With r2SCAN meta-GGA, we obtain for tetragonal Ti3PtN (space group I4/mcm) an imaginary dielectric function ε2 (interband only) at 3 eV of 16 and an imaginary dielectric function ε2 (interband only) at 5 eV of 11. Calculations on monoclinic MgCu5 (space group C2/m) with r2SCAN meta-GGA yield an imaginary dielectric function ε2 (interband only) at 0.5 eV of 67, an imaginary dielectric function ε2 (interband only) at 0.75 eV of 17, an imaginary dielectric function ε2 (interband only) at 1 eV of 7.8, an imaginary dielectric function ε2 (interband only) at 1.25 eV of 4.9, an imaginary dielectric function ε2 (interband only) at 1.5 eV of 3.4 and an imaginary dielectric function ε2 (interband only) at 2 eV of 3.7.